Within scalar-relativistic CCSD(T), a free pair of neutral boron and iron atoms (lowest electronic state found, relative to the separate atoms) (remark: not checked against measurements) is found to have an interaction energy (1.4 Å apart) of -0.256 eV and an interaction energy (1.5 Å apart) of -1.204 eV.

Within scalar-relativistic PBE0, a free pair of neutral niobium and iodine atoms (lowest electronic state found, relative to the separate atoms) (remark: not checked against measurements) is found to have an interaction energy (1.4 Å apart) of 56.50 eV, an interaction energy (1.5 Å apart) of 37.48 eV, an interaction energy (1.6 Å apart) of 24.30 eV, an interaction energy (1.8 Å apart) of 9.183 eV, an interaction energy (2 Å apart) of 1.858 eV and an interaction energy (2.2 Å apart) of -1.546 eV.

Within scalar-relativistic LDA, a free pair of neutral manganese and tin atoms (lowest electronic state found, relative to the separate atoms) (remark: not checked against measurements) is found to have an interaction energy (0.7 Å apart) of 603.5 eV, an interaction energy (0.8 Å apart) of 368.7 eV, an interaction energy (0.9 Å apart) of 236.9 eV, an interaction energy (1 Å apart) of 154.9 eV, an interaction energy (1.1 Å apart) of 100.8 eV and an interaction energy (1.2 Å apart) of 64.92 eV.

Within scalar-relativistic LDA, a free pair of neutral chlorine and nickel atoms (lowest electronic state found, relative to the separate atoms) (remark: not checked against measurements) is found to have an interaction energy (0.2 Å apart) of 9008.1 eV, an interaction energy (0.25 Å apart) of 5623.0 eV, an interaction energy (0.3 Å apart) of 3653.9 eV, an interaction energy (0.35 Å apart) of 2443.1 eV, an interaction energy (0.4 Å apart) of 1693.4 eV and an interaction energy (0.45 Å apart) of 1217.6 eV.

Within scalar-relativistic ωB97M-V, an isolated pair of neutral Sn and I atoms (lowest electronic state found, relative to the separate atoms) (remark: not checked against measurements) is found to have an interaction energy (2.4 Å apart) of -2.305 eV.

Within scalar-relativistic r2SCAN, a free pair of neutral manganese and palladium atoms (lowest electronic state found, relative to the separate atoms) (remark: not checked against measurements) is found to have an interaction energy (0.25 Å apart) of 11652.9 eV, an interaction energy (0.3 Å apart) of 7489.9 eV, an interaction energy (0.35 Å apart) of 5029.5 eV, an interaction energy (0.4 Å apart) of 3501.9 eV, an interaction energy (0.45 Å apart) of 2507.9 eV and an interaction energy (0.5 Å apart) of 1846.0 eV.

an isolated pair of neutral Li atoms (lowest electronic state found, relative to the separate atoms) was studied in scalar-relativistic CCSD(T) (remark: not checked against measurements), where its interaction energy (0.05 Å apart) equals 2024.7 eV, its interaction energy (0.07 Å apart) equals 1318.0 eV, its interaction energy (0.1 Å apart) equals 812.4 eV, its interaction energy (0.125 Å apart) equals 590.9 eV, its interaction energy (0.15 Å apart) equals 451.7 eV and its interaction energy (0.2 Å apart) equals 291.1 eV.

Within scalar-relativistic r2SCAN, a free pair of neutral carbon and silicon atoms (lowest electronic state found, relative to the separate atoms) (remark: not checked against measurements) is found to have an interaction energy (1.3 Å apart) of 0.559 eV, an interaction energy (1.4 Å apart) of -1.942 eV and an interaction energy (1.5 Å apart) of -3.541 eV.

Within scalar-relativistic Hartree-Fock, a free pair of neutral manganese and iridium atoms (lowest electronic state found, relative to the separate atoms) (remark: not checked against measurements; lacks spin-orbit coupling, which matters here) is found to have an interaction energy (1 Å apart) of 143.9 eV, an interaction energy (1.1 Å apart) of 89.27 eV, an interaction energy (1.2 Å apart) of 56.28 eV, an interaction energy (1.3 Å apart) of 36.52 eV, an interaction energy (1.4 Å apart) of 24.94 eV and an interaction energy (1.5 Å apart) of 17.27 eV.

a free pair of neutral fluorine and iron atoms (lowest electronic state found, relative to the separate atoms) was studied in scalar-relativistic CCSD(T) (remark: not checked against measurements), where its interaction energy (0.4 Å apart) equals 942.6 eV, its interaction energy (0.45 Å apart) equals 653.4 eV, its interaction energy (0.5 Å apart) equals 459.4 eV, its interaction energy (0.6 Å apart) equals 239.8 eV, its interaction energy (0.7 Å apart) equals 135.0 eV and its interaction energy (0.8 Å apart) equals 80.75 eV.

a free pair of neutral zirconium and cesium atoms (lowest electronic state found, relative to the separate atoms) was studied in scalar-relativistic Hartree-Fock (remark: not checked against measurements), where its interaction energy (0.35 Å apart) equals 8467.9 eV, its interaction energy (0.4 Å apart) equals 5819.8 eV, its interaction energy (0.45 Å apart) equals 4187.4 eV, its interaction energy (0.5 Å apart) equals 3118.8 eV, its interaction energy (0.6 Å apart) equals 1808.1 eV and its interaction energy (0.7 Å apart) equals 1062.6 eV.

an isolated system of two neutral cesium atoms (lowest electronic state found, relative to the separate atoms) was studied in scalar-relativistic PBE0 (remark: not checked against measurements), where its interaction energy (0.8 Å apart) equals 826.0 eV, its interaction energy (0.9 Å apart) equals 539.2 eV, its interaction energy (1 Å apart) equals 361.9 eV, its interaction energy (1.1 Å apart) equals 252.1 eV, its interaction energy (1.2 Å apart) equals 180.7 eV and its interaction energy (1.3 Å apart) equals 132.0 eV.